* α-aluminum oxide, C-Zr pair (CAl–ZrAl), charge +1, spin 1/2, about C3 symmetry, nucleus: Al with 6 O at 1.82 to 2.14 Å, 3.19 Å from the atom with the most spin, mean of 3 alike: PBEsol on HSE06 geometries (remark: this charge is never the stable one) quadrupole coupling eQVzz/h of ²⁷Al 5.10 MHz, net spin on the atom (in its Voronoi cell) 0.007 electrons